formula & space group & theory & remark & energy of mixing ΔE_mix (reference states: CoPdNi4 and MnPdNi4, both in space group C2/m) [meV atom⁻¹] \\
\hline
triclinic Ni8Pd2CoMn & #2 & BEEF-vdW & doubtful: it includes the strain energy of another functional's geometry & -3.958 \\